When Ca on Al's site in Ni2Al3 (P-3m1) (the lowest of the inequivalent sites) is calculated with r²SCAN, the QTAIM atomic charge q(Ca) is 1.20 e, the atomic magnetic moment of calcium is 0 μB, the relaxation volume is 13.6 Å^3, the minimum Ca-Ni distance is 2.49 angstrom and the minimum Ca-Al distance is 2.87 angstrom.
We ran DD-r²SCAN on the vacancy–N complex (V_Al–N_O) in rhombohedral perovskite LaAlO3 (in its lowest form at each charge) (remark: rough, as the host's stress is far from linear; the pair may not be bound; the supercell may bias an open shell's anisotropy; not checked against measurements) and found that its lowest diagonal component of the elastic dipole tensor in its principal axes, for charge state -3 and a Fermi level at the valence band edge (positive if it swells the crystal) is 10.5 eV, its intermediate principal value of the elastic dipole tensor (positive = expansive) for charge state -3, Fermi level at the VBM is 15.6 eV and its largest eigenvalue of the defect force-dipole tensor at charge -3, with the Fermi level at the valence band edge (positive when the defect expands the lattice) is 18.2 eV.
When an O atom (in C3H8AlO2; bonded to H and Al) of the adsorbed product of the step O-AlMe(OiPr)* + H2O → O-Al(OH)(OiPr)* + CH4 (earlier: AlMe2(OiPr) monomer binds at O-H and loses Me as CH4) on amorphous Ta2O5 surface at a coverage of 4.7 OH per nm² (coverage 0.79 per nm²) is calculated with PBEsol ΔSCF on r²SCAN+rVV10 geometries (remark: not checked against measurements; one small patch, and a learned potential made the glass; the surface is metastable, as it has a lower form; the product may have lower forms), the O 1s binding energy shift relative to O bonded to 2 H in gas-phase H2O is -4.05 eV.
When the Te–Ge complex (Te_Si–Ge_Si) in diamond cubic Si (charge 0, atom: Si with 3 Si at 2.34 Å and 1 Te at 2.63 Å, 2.6 Å from the defect) is calculated with r²SCAN ΔSCF (remark: such values missed their lab check; one k-point can split like atoms by about 0.3 eV; the frozen core may make Si's shifts 10 to 20% too large; less sure, as charge may have moved towards the hole), the Si 2p core-electron binding energy shift (ΔCEBE) relative to the pristine lattice is 0.28 eV and the final-state term of the Si 2p CLS (referenced to the defect-free bulk) is -0.37 eV.
We ran PBEsol at r²SCAN's lattice on the vacancy–Mg complex (V_C–Mg_Si) in 4H-SiC (P63mc) (4H polytype, charge -1, Cs symmetry, local vibrational mode: the highest of 3, mostly of atoms other than the defect's Mg, in a phonon gap) (remark: its lab check passed, but had no case like this) and found that its harmonic wavenumber ν̃ is 690 cm^-1.
When Co incorporated on the In sublattice (Co_In) in ordered In0.5Al0.5P (P-4m2) is calculated with HSE (remark: this method missed its lab check on levels), the zero-phonon line (ZPL) for electron capture at q = 0 is 1.96 eV, the relaxation energy for electron capture in charge state 0 is 0.19 eV, the mean phonon energy ħω for electron capture at q = 0 is 35 meV, the Huang–Rhys factor (lower bound) for electron capture in the 0 charge state is 5.3, the classical electron capture barrier for charge state 0 is 4.19 eV and the peak emission energy E_em for electron capture at charge 0 (if radiative) is 1.77 eV.
When Pd incorporated on the Al sublattice (Pd_Al) in YAl3N4 (Cm) (an ordered alloy, on the 2a site with 4 N neighbours at a mean 1.95 Å) is calculated with G0W0@r²SCAN + r²SCAN relaxation energies (remark: less sure for a partly filled d or f shell; the host's gap may be too narrow; not converged with the cell's size; not checked against measurements), the transition level ε(2−/3−) measured from the VBM is 3.34 eV.
We ran HSE on an O interstitial (O_i) in ordered Hf0.5Zr0.5O2 (Pc) (net spin 0 μB at charge 0 and 1 μB at charge -1) (remark: a lower electronic state was found; one charge is never the lowest (negative U); from an extrapolated curve; such values missed their lab check) and found that its Franck–Condon shift d_FC in charge state -1, from the geometry of charge state 0 is 3.95 eV and its S_HR in charge state -1, from the geometry of charge state 0 is 90.
When Ni on C's site in C (Fd-3m) (charge 0, spin 1, about C3v symmetry, nucleus: C with 3 C at 1.49 to 1.52 Å and 1 Ni at 1.76 Å, 1.76 Å from the atom with the most spin, mean of 3 alike) is calculated with HSE, the smallest-magnitude principal component of the carbon-13 HFC tensor is 7.54 MHz, the intermediate-magnitude principal value of the ¹³C hyperfine tensor is 8.92 MHz, the principal ¹³C hyperfine coupling constant of largest magnitude is 58.9 MHz and the core spin-polarisation contribution to the ¹³C Fermi contact term is -19.6 MHz.
We ran PBEsol ΔSCF on r²SCAN+rVV10 geometries on an F atom (in C5HF6O2; bonded to C; one of 6 alike) of reacted hexafluoroacetylacetone (enol) (split into C5HF6O2 (on Mo) and H (on O)) on Mo(110) slab with a p(2×1) array of O adatoms in threefold-coordinated hollows (½ monolayer) (coverage 0.89 per nm²) (remark: not checked against measurements; other products may be lower) and found that its core-level F 1s binding-energy shift (relative to F bonded to C in gaseous Hhfac, a mean over 6 such atoms, after adding the adsorbate-free surface's work function) is -2.37 eV.
We ran r²SCAN+rVV10 on the reaction Ga-O + HF → Ga-F + H-O of one molecule with one Ga-O bond in Ga2O3 in the amorphous state (at one 1.84 Å bond picked for a low transition state, with the attacked Ga bonded to 4 O, and the leaving O to 3 Ga at angles of 94° and 118° to the bond) (remark: barely checked against measurements; a learned potential made the glass; probably about 0.2 eV too low, to judge by coupled cluster on molecules; the search is unsure in glasses with a metal; the attacked bond doesn't fully break) and found that its barrier height ΔE‡ relative to the infinitely separated molecule and glass is -0.40 eV and its barrier to reaction from the molecule's energetically most favourable state beside the bond is 0.12 eV.
We ran r²SCAN+rVV10 on tetragonal (P42/nmc) ZrO2 with Ge on 3.12% of the cation sites and Sn on 3.12% of the cation sites (stress-free, one quasi-random Zr30GeSnO64 cell) and found that its effective coordination number of Ge is 4.0, its mean bond distance of Ge to its bonded neighbours is 1.793 angstrom, its effective coordination number of Zr is 6.6, its mean bond distance of Zr to its bonded neighbours is 2.148 angstrom, its effective coordination number of Sn is 5.7 and its mean bond distance of Sn to its bonded neighbours is 2.068 angstrom.